With PET-OMAD-S (machine-learned potential), we obtain for Al4NbTi3 (Pm) an E_form of -0.35 eV/atom.

Calculations on KNdSe2 (R-3m) with r²SCAN yield a magnetic moment per atom of 0.75 μB/atom.

Calculations on AgCaNiSi2 (F222) with r²SCAN yield a density of electronic states g(E) within roughly 0.4 eV on either side of the Fermi level of 0.498 states/eV per atom.

Calculations on lutetium orthoniobate (LuNbO4) (Pban) with GGA-PBEsol (remark: without LO-TO splitting) yield a highest-frequency Γ mode without LO–TO splitting of 770 1/cm.

Calculations on NY2 (R-3m) (at the lattice parameters of In2N) with r2SCAN-L yield a density of electronic states g(E) within roughly 0.2 eV on either side of the Fermi level of 0.874 states/eV per atom.

With HSE, we obtain for Al2AsGaInSb3 (Pm) an electron effective mass m* of 0.13 m0.

With PET-OMat-S (machine-learned potential), we obtain for Al7Pt (Fm-3m) a bulk modulus of 83 GPa.

With HSE06+D3(BJ), we obtain for ordered PtSe1.2Te0.8 (P3m1) (P = 0.5 GPa) an average volume per atom of 20.4 Å3/atom.

Calculations on MgScY2 (P4mm) with GGA-PBEsol yield a lowest zone-centre optic mode frequency (negative when imaginary) of 101.9 1/cm.

With r2SCAN+rVV10, we obtain for MgPd2Y (P4/mmm) a density of electronic states g(E) within roughly 0.2 eV on either side of the Fermi level of 0.370 states/eV per atom and a Fermi velocity averaged over the Fermi surface of 7.301 10⁵ m/s.

Calculations on La2SSe2 (Immm) with PET-MAD-S 1.6+D3(BJ) (machine-learned potential) yield a bulk modulus of 40 GPa.

With DD-RSH-CAM, we obtain for orthorhombic-I zirconium(IV) oxide a computed energy gap of 6.47 eV. In experiments on ZrO2 (phase not stated), the band gap is 5.8 eV.